First-principles data

underdense amorphous InGaZnO₄ of density 5.53 g/cm³, Zn atom (bonded to 4 O at 1.89 to 2.03 Å), no defects, quench #8
functional: r2SCAN with semicore states
remark: such values missed their lab check; a learned potential made the glass; the sign means little, as η is near 1
QCC C_Q for Zn-67: -17.0 MHz